cubic barium tin oxide, P_Sn, 1/8 substitution by r2SCAN (remark: doubtful) => calculated width of the largest electronic gap close to EF 1.013 eV, calculated energy of the lowest unoccupied state relative to the highest occupied state 0.000 eV [lab value: undoped BaSnO3 (perovskite, Pm-3m): band gap 3.1 eV]
La4PoTe3 (space group Pm-3m), neutral V_La (next to 6 Te), 32-atom supercell by HSE06 => density of electronic states g(E) within roughly 0.4 eV on either side of the Fermi level 0.529 states/eV per atom
Pd8Au (space group I4/mmm), neutral V_Pd (next to 2 Au and 10 Pd), Au-rich limit, 27-atom supercell by r2SCAN => ΔEf 1.19 eV
VMoNbS6 (space group Cm), two-dimensional (2D) nanosheet, layer count 2 by r2SCAN-L => calculated E_gap 0.00 eV
Mg5Pt2 (space group C2/c), (001) surface, 7.5 Å film by r2SCAN => surface energy σ 1.28 J m⁻²
InAl2P2Sb (space group P3m1), (11-20) slab, 8.1-Å-thick slab by HSE12 (remark: doubtful: this k-mesh is coarse for a metal) => electron affinity χ 3.82 eV
NbIr2 (space group I41/amd), (001) slab, 12.0-Å-thick slab by r2SCAN => calculated E_gap 0.00 eV
Sc5AsSe4 (space group Immm), (100) slab, 3.8-Å-thick slab by PBEsol (remark: doubtful: the cell's symmetry or starting geometry may have kept it from a lower structure) => surface energy σ 0.99 J m⁻²